| formula | space group | method | result |
|---|---|---|---|
| PtNaO<sub>3</sub> | No. 148 | DFT (r2SCAN) | magnetization 0.19 T; spin polarisation P(E<sub>F</sub>) -79 % |
| RbO<sub>4</sub> | No. 64 | DFT (r2SCAN) | magnetization 0.37 T; spin polarisation P(E<sub>F</sub>) -100 % |
| CeLiRb<sub>2</sub>I<sub>6</sub> | No. 225 | r2SCAN+U | magnetization 0.026 T |
| Cs4VCl6 | P4/mnc | r2SCAN+U+rVV10 | magnetization 0.090 T |
| Cs2IrBr6 | Fm-3m | r2SCAN+rVV10 | magnetization 0.040 T; spin polarisation P(E<sub>F</sub>) -100 % |
| NpPa<sub>2</sub>O<sub>7</sub> | No. 166 | DFT (r2SCAN) | magnetization 0.26 T |
| Co<sub>3</sub>Si | No. 194 | DFT (r2SCAN) | magnetization 1.09 T; spin polarisation P(E<sub>F</sub>) -28 % |
| monoclinic Ni<sub>3</sub>Se<sub>4</sub> | - | DFT (r2SCAN) | magnetization 0.038 T; spin polarisation P(E<sub>F</sub>) 41 % |
| Ti2FeCoSb2 | R3m | DFT (r2SCAN) | magnetization 0.11 T; spin polarisation P(E<sub>F</sub>) -95 % |
| NpYCl<sub>6</sub> | No. 5 | r2SCAN+rVV10 | magnetization 0.19 T |
| EuBa<sub>2</sub>Cl<sub>7</sub> | No. 14 | r2SCAN+rVV10 | magnetization 0.25 T |
| PtCo<sub>4</sub>V | No. 191 | DFT (r2SCAN) | magnetization 0.82 T; spin polarisation P(E<sub>F</sub>) -46 % |